According to MACE-MPA-0 (machine-learned potential), YHfAu₂Ge₂ [P-3m1, trigonal] (remark: without LO-TO splitting) has a maximum zone-center phonon frequency (no LO-TO splitting) of 198 cm-1.
According to rVV10, Br₂ICl [C2/m, monoclinic] has a density of 4.115 g/cc, a mean NN distance of 2.592 Å, a lattice parameter a of 17.58 Å, a cell parameter along the b axis of 6.777 Å, a cell length c of 4.503 Å and a conventional unit cell angle β of 104.2 degrees.
According to HSE06+BSE, Ba₂AlTaO₆ [Fm-3m, cubic] has a binding energy E_b of the lowest-energy direct exciton of 0.766 eV and a refractive index at λ = 589 nm from the Bethe–Salpeter equation of 2.201.
At the DFT-HSE06 level, Mo₆IrCu [P4/mmm, tetragonal] shows a near-Fermi-level density of states (DOS, window half-width ≈ 0.2 eV) of 0.625 states/eV per atom.